DFT results

PdNi [No. 166] | PBEsol | atomic volume: 12.7 Å^3/atom
ordered RuGe0.5Si0.5 [No. 4], uniaxial strain ε = -1.6% along [010] | PBE | maximum distance from Ru to its first-shell neighbors: 2.980 angstrom | mean transverse normal strain: 0.594 %
Sr2CdWO6 [No. 59] | r2SCAN | atomic volume: 14.0 Å^3/atom
HfSi4C5 [No. 160] | PBEsol | directionally averaged hole effective mass (harmonic mean): 0.772 m0